DFT results

C2/m BaBiO3(10-1) on I4/m Ba2CaWO6(112) | r2SCAN+rVV10 with HSE06 band edges | barrier height for holes going from BaBiO₃ to Ba₂CaWO₆ 1.97 eV | barrier height for electrons going from Ba₂CaWO₆ to BaBiO₃ -1.68 eV
ZnGeAs₂ (100)/AgAuF₄ (100) heterojunction | r2SCAN+rVV10 with HSE06 band edges | barrier height for holes going from ZnGeAs₂ to AgAuF₄ 1.01 eV | barrier height for electrons going from AgAuF₄ to ZnGeAs₂ -0.272 eV
ZnO (101̄0)/ZnSiO₃ (110) heterojunction | r2SCAN+rVV10 with HSE06 band edges | barrier height for holes going from ZnO to ZnSiO₃ 1.40 eV | barrier height for electrons going from ZnSiO₃ to ZnO -1.63 eV
NaF (100)/Ag₂MoO₄ (110) heterojunction | r2SCAN+rVV10 with HSE06 band edges | barrier height for holes going from NaF to Ag₂MoO₄ -2.07 eV | barrier height for electrons going from Ag₂MoO₄ to NaF 3.27 eV
CsF (100)/PbS (100) heterojunction, lattice match 2 | r2SCAN+rVV10 with HSE06 band edges | barrier height for holes going from CsF to PbS -3.35 eV | barrier height for electrons going from PbS to CsF 3.55 eV
MgGeN₂ (100)/ZnO (101̄0) heterojunction, lattice match 2 | r2SCAN+rVV10 with HSE06 band edges | barrier height for holes going from MgGeN₂ to ZnO 0.343 eV | barrier height for electrons going from ZnO to MgGeN₂ 1.99 eV
cubic CdSe (100)/ZnGa₂O₄ (100) heterojunction, lattice match 2 | r2SCAN+rVV10 with HSE06 band edges | barrier height for holes going from CdSe to ZnGa₂O₄ 2.72 eV | barrier height for electrons going from ZnGa₂O₄ to CdSe -0.309 eV
hexagonal BN (0001)/NiCl₂ (0001) heterojunction | r2SCAN+rVV10 with HSE06 band edges | barrier height for holes going from BN to NiCl₂ 0.921 eV | barrier height for electrons going from NiCl₂ to BN 2.20 eV
BeAl₂O₄ (010)/Ge (100) heterojunction | r2SCAN+rVV10 with HSE06 band edges | barrier height for holes going from BeAl₂O₄ to Ge -4.80 eV | barrier height for electrons going from Ge to BeAl₂O₄ 2.93 eV
hexagonal CdSe (101̄0)/Bi₂Te₂S (0001) heterojunction | r2SCAN+rVV10 with HSE06 band edges | barrier height for holes going from CdSe to Bi₂Te₂S -0.301 eV | barrier height for electrons going from Bi₂Te₂S to CdSe 0.923 eV
Ar (100)/AlGaAs₂ (001) [zincblende (100)] heterojunction | r2SCAN+rVV10 with HSE06 band edges | barrier height for holes going from Ar to AlGaAs₂ -5.85 eV | barrier height for electrons going from AlGaAs₂ to Ar 2.81 eV
monoclinic HfO₂ (111̄)/MgSe₂ (100) heterojunction | r2SCAN+rVV10 with HSE06 band edges | barrier height for holes going from HfO₂ to MgSe₂ -2.64 eV | barrier height for electrons going from MgSe₂ to HfO₂ 0.364 eV
LiF (100)/AgAlS₂ (101) heterojunction | r2SCAN+rVV10 with HSE06 band edges | barrier height for holes going from LiF to AgAlS₂ -5.16 eV | barrier height for electrons going from AgAlS₂ to LiF 3.50 eV
SrSb₂O₆ (101̄1)/ferroelectric orthorhombic HfO₂ (110) heterojunction | r2SCAN+rVV10 with HSE06 band edges | barrier height for holes going from SrSb₂O₆ to HfO₂ -0.736 eV | barrier height for electrons going from HfO₂ to SrSb₂O₆ -1.92 eV
Li₃PO₄ (110)/ZnSiN₂ (120) heterojunction, lattice match 3 | r2SCAN+rVV10 with HSE06 band edges | barrier height for holes going from Li₃PO₄ to ZnSiN₂ -2.71 eV | barrier height for electrons going from ZnSiN₂ to Li₃PO₄ 0.377 eV
BAs (110)/As₂Se₃ (010) heterojunction | r2SCAN+rVV10 with HSE06 band edges | barrier height for holes going from BAs to As₂Se₃ 0.589 eV | barrier height for electrons going from As₂Se₃ to BAs 0.379 eV
MgF₂ (100)/cubic HfO₂ (110) heterojunction, lattice match 2 | r2SCAN+rVV10 with HSE06 band edges | barrier height for holes going from MgF₂ to HfO₂ -2.80 eV | barrier height for electrons going from HfO₂ to MgF₂ 1.40 eV
Ag₂SiS₃ (001)/monoclinic ZrO₂ (111̄) heterojunction | r2SCAN+rVV10 with HSE06 band edges | barrier height for holes going from Ag₂SiS₃ to ZrO₂ 2.28 eV | barrier height for electrons going from ZrO₂ to Ag₂SiS₃ -0.417 eV
KLaO₂ (0001)/cubic HfO₂ (111) heterojunction | r2SCAN+rVV10 with HSE06 band edges | barrier height for holes going from KLaO₂ to HfO₂ 4.36 eV | barrier height for electrons going from HfO₂ to KLaO₂ 4.05 eV
GaAs (110)/Gd₂Ti₂O₇ (110) heterojunction | r2SCAN+rVV10 with HSE06 band edges (remark: 4f levels left out) | barrier height for holes going from GaAs to Gd₂Ti₂O₇ 2.81 eV | barrier height for electrons going from Gd₂Ti₂O₇ to GaAs -0.375 eV
MgO (100)/AgCu₂PS₄ (010) heterojunction | r2SCAN+rVV10 with HSE06 band edges | barrier height for holes going from MgO to AgCu₂PS₄ -0.594 eV | barrier height for electrons going from AgCu₂PS₄ to MgO 3.61 eV
SrF₂ (111)/RbYS₂ (0001) heterojunction | r2SCAN+rVV10 with HSE06 band edges | barrier height for holes going from SrF₂ to RbYS₂ -6.77 eV | barrier height for electrons going from RbYS₂ to SrF₂ -0.921 eV
PbF₂ (111)/SnSe (100) [Pnma] heterojunction | r2SCAN+rVV10 with HSE06 band edges | barrier height for holes going from PbF₂ to SnSe -3.02 eV | barrier height for electrons going from SnSe to PbF₂ 1.42 eV
LiCl (100)/AgYTe₂ (100) heterojunction, lattice match 2 | r2SCAN+rVV10 with HSE06 band edges | barrier height for holes going from LiCl to AgYTe₂ -3.10 eV | barrier height for electrons going from AgYTe₂ to LiCl 3.36 eV